Simulation summary

HSE06 ΔSCF on r2SCAN+rVV10 geometries gives an I atom (bonded to Al of the surface; one of 2 alike) of reacted SiH2I2 (split into SiH (on O), H (on Al) and 2 × I (on Al)) on bare α-Al₂O₃ (0001) substrate (surface concentration Γ = 0.73 nm⁻²) (remark: not checked against measurements; other products may be lower) a core-level I 3d5/2 binding-energy shift (relative to I bonded to Si in gaseous SiH2I2) of -3.00 eV.